Computed values

Within r2SCAN, a missing Ga atom (VGa) in monoclinic InGaZnO4 (P2/m, #10) (cation-ordered cell, M = 0 μB at charge -1, M = 1 μB at charge -2, metastable structure in charge state -1) (remark: one charge is never the lowest (negative U); the same atoms are lower as another defect; a lower electronic state was found; less sure for a partly filled level; such energies were too low in their lab check) is found to have a vertical emission energy for radiative electron capture at charge state -1 of 1.06 eV, a vertical optical transition energy for electron ionization at q = -2 of 1.69 eV, an Eem for hole capture at q = -2 (vertical, if radiative) of 0.11 eV and an optical ionization energy (vertical) for hole detrapping from charge -1 of 0.74 eV. Within transition-state theory on r2SCAN+rVV10, (cyclopentadienyl)tris(dimethylamido)hafnium adsorbed on a full inhibitor layer of methanethiol (bound by MeSH → CH3S* + ½ H2; 6.3 per nm²), less one molecule per cell, on bare Ru(0001) slab (simulation cell cross-section 1.57 nm²) (remark: not checked against measurements; with estimated vibrations) is found to have an activation energy of non-dissociative desorption at 250 °C (Arrhenius) of 0.67 eV, a log10 of the pre-exponential factor for molecular desorption in s⁻¹ at 250 °C of 19.1, a log10 of the first-order rate constant for molecular desorption in s⁻¹ at 150 °C of 11.1 and a log10 of the first-order rate constant for molecular desorption in s⁻¹ at 250 °C of 12.7. Within r2SCAN+rVV10//rev-vdW-DF2, the reaction MoBr* → Mo* + Br* on Mo/N-terminated β-Mo2N(001) (remark: this method puts whole depositions too far uphill) is found to have a ΔE_rxn (species adsorbed separately) of 0.32 eV. Within rev-vdW-DF2, the reaction cyclo[C(CH2CH3)(Si)CHCHCHCH]* → (EtCp)* + Si* on Ru/Si-terminated CsCl-type RuSi(110) (remark: this method missed its lab check) is found to have a transition-state energy relative to the adsorbed reactant of 0.62 eV.